Computed values

Al diffusion along the coincidence interface of Cu(111) with Ru(0001) (matched at 13:12 surface cells, rotated by 16.1°, Ru strained by -2.7% and -2.7%) was studied in DFT-PBEsol (remark: the same calculation in r2SCAN missed its lab check; an idealized interface), where its substitutional Al energy relative to the most stable Al site there equals 0.00 eV, its substitutional aluminum–copper vacancy pair energy relative to the most stable aluminum state there equals 0.83 eV and its relative energy of the Al interstitial or interstitialcy, referenced to the most stable Al state there equals 2.12 eV.